DFT results

We ran SevenNet-0 (machine-learned potential) on ZnPb3Te4 (space group R3m) (remark: doubtful: it relaxed to a cell whose proportions differ from the given one's by over 8%) and found that its formation energy is -0.36 eV per atom.
When tetragonal Si4 Sr1 Y1 (space group I-4m2, No. 119) is calculated with RPA@r²SCAN, the formation energy is -0.43 eV per atom.
We ran HSE on tetragonal Al1 Mo7 (space group P4/mmm, No. 123) and found that its formation energy is 0.00 eV per atom.
We ran rev-vdW-DF2 on Cu2ZnGeS2Se2 (space group Fmm2) (remark: doubtful: it includes the strain energy of another functional's geometry) and found that its formation energy is -0.43 eV per atom.
We ran PET-OMat-S (machine-learned potential) on rhombohedral Bi1 In1 S2 (space group R3m, No. 160) and found that its formation energy is -0.34 eV per atom.
We ran vdW-DF-C09 on BaO4I2 (space group Ccce) (remark: doubtful: it relaxed to a cell whose proportions differ from the given one's by over 8%) and found that its formation energy is -1.25 eV per atom.
When hexagonal Ni3 Pb1 (space group P6_3/mmc, No. 194) is calculated with LDA, the formation energy is 0.07 eV per atom.
We ran LDA on Hg4SSe2Te (space group C2/m) (remark: doubtful: it includes the strain energy of another functional's geometry) and found that its formation energy is -0.09 eV per atom.
When tetragonal Hf3 In1 Zn2 (space group P4/mmm, No. 123) is calculated with LDA, the formation energy is -0.23 eV per atom.
When CdHg4Se3Te2 (space group Cm) is calculated with HSE, the formation energy is -0.36 eV per atom.
When orthorhombic Au1 Ta1 (space group Pmmn, No. 59) is calculated with LDA, the formation energy is -0.13 eV per atom.
We ran PET-OMat-S (machine-learned potential) on monoclinic Mg5 S4 Se1 (space group C2/m, No. 12) and found that its formation energy is -1.39 eV per atom.
When wurtz-stannite AgCd2GaSe4 is calculated with BLYP (remark: doubtful: it includes the strain energy of another functional's geometry), the formation energy is -0.56 eV per atom.
We ran GGA-PBEsol on monoclinic Pb1 Se3 Te1 Zn3 (space group Pm, No. 6) and found that its formation energy is -0.45 eV per atom.
When cubic Al1 In1 Sc2 (space group Fm-3m, No. 225) is calculated with SevenNet-0 (machine-learned potential), the formation energy is -0.48 eV per atom.
We ran r²SCAN-L on tetragonal Au2 Ba1 Mg1 Zn1 (space group I-4m2, No. 119) and found that its formation energy is -0.58 eV per atom.
When trigonal As1 In4 P2 Sb1 (space group P3m1, No. 156) is calculated with vdW-DF2, the formation energy is -0.15 eV per atom.
We ran HSE on monoclinic Cu2 Mn1 Se3 Sn1 Te1 (space group Cm, No. 8) and found that its formation energy is -0.51 eV per atom.
When rhombohedral As4 B2 In5 Sb3 (space group R3m, No. 160) is calculated with OFR2 (remark: doubtful: it includes the strain energy of another functional's geometry), the formation energy is 0.09 eV per atom.
When monoclinic Pb3 Sn1 Te4 (space group C2/m, No. 12) is calculated with LDA, the formation energy is -0.34 eV per atom.
We ran HSE on tetragonal Ni1 W2 (space group I4/mcm, No. 140) and found that its formation energy is 0.24 eV per atom.
We ran GGA-PBEsol on orthorhombic Hg4 Mg1 S1 Te4 (space group Imm2, No. 44) and found that its formation energy is -0.32 eV per atom.
When rhombohedral Bi1 Rb1 Se2 (space group R-3m, No. 166) is calculated with vdW-DF2, the formation energy is -0.94 eV per atom.
We ran HSE on RbKCdTe2 (space group I-4m2) and found that its formation energy is -0.77 eV per atom.